DFT results

[HSE06+D3] C2Cl4 (space group P21/c), at 2 GPa: atomic volume = 20.3 Å³/atom